Compound; Symmetry; System; Functional; Result
SnSi2O6; No. 15; (001) facet, 10.2 Å film; HSE06@PBE; ionization potential (IP) 8.66 eV
Cs2Na2SiO4; No. 2; -; DFT-PBEsol; conduction-band effective mass 0.41 m0